{"formula": "C₁₅H₁₃ClN₂O", "sg": "P2₁", "xc": "r2SCAN+rVV10", "effective mass of holes in the b direction [mₑ]": 5.0, "hole mass along an axis tilted 12° from [101] [mₑ]": 6.2, "hole mass along an axis tilted 24° from [101̄] [mₑ]": 20}
{"formula": "Ca₂Mg₅Ag₃", "sg": "Cmc2₁", "xc": "DFT-r2SCAN", "average atomic basin volume of calcium from Bader analysis [Å3]": 15.8, "average atomic basin volume of magnesium from Bader analysis [Å3]": 12.2, "average atomic basin volume of silver from Bader analysis [Å3]": 47.3}
{"formula": "SrPd₂GaAl", "sg": "P4/nmm", "xc": "DFT-r2SCAN", "cell volume per atom [Å^3/atom]": 20.0}
{"formula": "VAsO₄", "sg": "P2₁/c", "xc": "DFT-r2SCAN", "3d orbital population per V atom (occupied states)": 3.1, "band center ε_3d − E_VBM of occupied V states [eV]": -2.48, "4s orbital population per As atom (occupied states)": 0.5, "band center ε_4s − E_VBM of occupied As states [eV]": -10.87, "4p orbital population per As atom (occupied states)": 1.2, "band center ε_4p − E_VBM of occupied As states [eV]": -7.17}